Task: estimate the RPBE + defect scattering theory result for cobalt incorporated on the aluminum sublattice (Co$_{\mathrm{Al}}$) in Al$_{3}$Ni$_{2}$ (P$\bar{3}$m1) (Al (1a) site) (remark: not checked against measurements; the functionals differ widely).
Answer: average residual resistivity per at.% over crystal directions, dilute limit 15.3 μΩ cm per at.%

Q: What does r2SCAN + defect scattering theory give for interstitial Si in MoSi2 (I4/mmm) (remark: not checked against measurements; only the initial slope, as a whole at.% may add far less; may not be converged with the cell's size; another form has nearly the same energy)?
A: The average residual resistivity per at.% over crystal directions, dilute limit is 224 μΩ cm per at.%, the residual resistivity increase per at.% of defects along [100], dilute limit is 226 μΩ cm per at.% and the residual resistivity increase per at.% of defects along [001], dilute limit is 219 μΩ cm per at.%.

Q: What does RPBE + defect scattering theory give for V on Al's site in RuAl (Pm-3m) (remark: not checked against measurements)?
A: The specific residual resistivity (dilute limit) is 3.89 μΩ cm per at.%.

Q: What does RPBE + defect scattering theory give for a silicon vacancy (V$_{\mathrm{Si}}$) in dizirconium silicide (I4/mcm) (remark: not checked against measurements)?
A: The average residual resistivity per at.% over crystal directions, dilute limit is 13.5 μΩ cm per at.%.

Q: What does RPBE + defect scattering theory give for substitutional Cl (Cl_Ta) in the off-centre configuration in tantalum disilicide (P6$_{2}$22) (remark: not checked against measurements)?
A: The average residual resistivity per at.% over crystal directions, dilute limit is 65.1 μΩ cm per at.%.

Q: What does LAK + defect scattering theory give for osmium at a substitutional site (Os$_{\mathrm{Rh}}$) in rhodium (Fm$\bar{3}$m)?
A: The specific residual resistivity (dilute limit) is 1.13 μΩ cm per at.%.

Task: estimate the RPBE + defect scattering theory result for Pd on Ru's site in Ru (P63/mmc).
Answer: average residual resistivity per at.% over crystal directions, dilute limit 2.23 μΩ cm per at.%

Task: estimate the r2SCAN + defect scattering theory result for off-center C on V's site in VSi2 (P6222) (remark: not checked against measurements; only the initial slope, as a whole at.% may add far less).
Answer: average residual resistivity per at.% over crystal directions, dilute limit 70.4 μΩ cm per at.%, residual resistivity increase per at.% of defects along [100], dilute limit 87.9 μΩ cm per at.% and residual resistivity increase per at.% of defects along [001], dilute limit 35.2 μΩ cm per at.%

Task: estimate the PBEsol + defect scattering theory result for Ag on Co's site in CoSi2 (Fm-3m) (remark: not checked against measurements).
Answer: specific residual resistivity (dilute limit) 4.86 μΩ cm per at.%

Q: What does RPBE + defect scattering theory give for a silicon antisite on the ruthenium site (Si$_{\mathrm{Ru}}$) in ruthenium monosilicide (Pm$\bar{3}$m) (remark: not checked against measurements; may not be converged with the cell's size)?
A: The specific residual resistivity (dilute limit) is 6.85 μΩ cm per at.%.

Q: What does LAK + defect scattering theory give for carbon incorporated on the silicon sublattice (C$_{\mathrm{Si}}$) in rhodium silicide (Pnma) (remark: not checked against measurements; only the initial slope, as a whole at.% may add far less)?
A: The average residual resistivity per at.% over crystal directions, dilute limit is 75.3 μΩ cm per at.%.

Q: What does r2SCAN + defect scattering theory give for a chlorine interstitial (Cl$_{\mathrm{i}}$) in vanadium trialuminide (I4/mmm) (Strukturbericht D0_22) (remark: not checked against measurements; only the initial slope, as a whole at.% may add far less; a host atom left its site as it relaxed)?
A: The average residual resistivity per at.% over crystal directions, dilute limit is 204 μΩ cm per at.%, the residual resistivity increase per at.% of defects along [100], dilute limit is 235 μΩ cm per at.% and the residual resistivity increase per at.% of defects along [001], dilute limit is 143 μΩ cm per at.%.

Q: What does LAK + defect scattering theory give for gallium at a substitutional site (Ga$_{\mathrm{Ag}}$) in silver (Fm$\bar{3}$m)?
A: The specific residual resistivity (dilute limit) is 3.28 μΩ cm per at.%.

Q: What does r2SCAN + defect scattering theory give for fluorine at a substitutional site (F$_{\mathrm{Cu}}$) in copper (Fm$\bar{3}$m) (remark: another form has nearly the same energy)?
A: The specific residual resistivity (dilute limit) is 5.13 μΩ cm per at.%.

Q: What does RPBE + defect scattering theory give for a Cl-for-Al substitution in Al3Sc (No. 221) (remark: not checked against measurements)?
A: The specific residual resistivity (dilute limit) is 24.1 μΩ cm per at.%.

Q: What does LAK + defect scattering theory give for a silicon antisite on the titanium site (Si$_{\mathrm{Ti}}$) in titanium monosilicide (Pnma) (remark: not checked against measurements; only the initial slope, as a whole at.% may add far less)?
A: The average residual resistivity per at.% over crystal directions, dilute limit is 79.1 μΩ cm per at.%.